Compound	Symmetry	Functional	Result
As1 I6 Mg1 Rb1	P312	HSE	calculated band gap 3.22 eV
C2 Cr3 Ga2 Mo1	P3m1	r²SCAN	free-carrier plasma energy without interband screening 2.29 eV; lowest of the three principal unscreened plasma energies 1.05 eV; energy of the lowest-lying plasmon 19.25 eV; solar absorptance of an opaque sample 46 %; visible light transmittance of a 10 nm film 21 %; spectral width of the hyperbolic regime 0.00 eV
Hf1 In1 Ni1 S3	P1̄	HSE	magnitude of the largest Ni magnetic moment within atomic spheres 0.90 μ_B
Ni6 Sc1 Zn6	Immm	r²SCAN	nearest-neighbour bond length d(Ni–Zn) 2.41 angstrom; nearest-neighbour Ni–Ni distance 2.43 angstrom; nearest-neighbour bond length d(Sc–Zn) 2.73 angstrom
Co2 Cu1 Zr1	P4/mmm	r²SCAN	Zr 4d partial density of states at the Fermi level per eV per Zr atom 0.11; Co 3d partial density of states at the Fermi level per eV per Co atom 0.66; Cu 3d partial density of states at the Fermi level per eV per Cu atom 0.078
Rb2USnSe4	P2/m	r2SCAN+rVV10	conduction-band effective mass along b 3.1 m0; m_e* along c 16 m0
As2 Nb1 Ni1	Pnma	r²SCAN	V_zz(Nb) -3.05 ×10²¹ V/m²; EFG asymmetry (Nb) 0.22; magnitude of e²qQ/h at the Nb site 23.6 MHz; highest Nb NQR frequency 3.92 MHz; V_zz(Ni) -2.78 ×10²¹ V/m²; EFG asymmetry (Ni) 0.50
Sc5Hf	Amm2	r²SCAN	volume 24.3 A^3/atom